Computed values

Task: estimate the PBEsol result for C3 Nb1 Ta1 Ti2 (Cm, No. 8).
Answer: density of states within about 0.2 eV of the Fermi level 0.355 states/eV per atom

Task: estimate the rev-vdW-DF2 result for Cl1 F4 N1 O1 (I4cm, No. 108) (at p = 2 GPa).
Answer: volume 13.1 Å³ per atom

Task: estimate the HSE06 result for Ni3 Pt1 Ta8 (I4122, No. 98) (remark: doubtful: it includes the strain energy of another functional's geometry).
Answer: energy relative to the P422 order 3.020 meV/atom

Task: estimate the MS1 result for C4 V5 Zr1 (P3m1, No. 156) (using the ZrTi5C4 cell parameters) (remark: doubtful: a control may not isolate what it is meant to, or may not be quite as described).
Answer: density of states within about 0.2 eV of the Fermi level 0.644 states/eV per atom

Q: What does r²SCAN+rVV10 give for Ru2As3P (Pm) (remark: doubtful: it includes the strain energy of another functional's geometry)?
A: The formation energy is -0.51 eV per atom.

Q: What does LDA give for Al3 N2 Sc9 (P-3m1, No. 164) (remark: doubtful: it includes the strain energy of another functional's geometry)?
A: The formation energy is -0.96 eV per atom.

Q: What does MACE-MPA-0 (machine-learned potential) give for Ir2 W1 (C2/m, No. 12)?
A: The volume is 14.9 Å³ per atom.

Q: What does PBEsol give for MnFe3 (R-3m) (+1.2% uniaxial strain along [0001])?
A: The lattice constant a is 7.862 Å, the lattice constant c is 2.418 Å, the density is 8.563 g/cm³, the mean distance to the nearest neighbour is 2.408 Å, the shortest distance from Fe to its first shell of neighbours is 2.408 Å and the longest distance from Fe to its first shell of neighbours is 2.418 Å.

Q: What does PBEsol give for Ga5AsSb4 (I-4) (+1.5% biaxial strain in the (110) plane, other dimensions held)?
A: The energy relative to the unstrained cell is 4.192 meV/atom and the mean in-plane stress, positive in tension is 1.760 GPa.

Task: estimate the MN15-L result for Nb1 Pt2 (Fd-3m, No. 227).
Answer: density of states within about 0.2 eV of the Fermi level 1.258 states/eV per atom

Task: estimate the r2SCAN result for S6 Se2 Ti1 Zr3 (R-3m, No. 166).
Answer: formation energy -1.66 eV per atom

Q: What does LDA give for Co1 Ga1 Ru1 Ta1 (F-43m, No. 216) (+2% (111) biaxial strain)?
A: The magnetic moment is 0.19 μB per atom.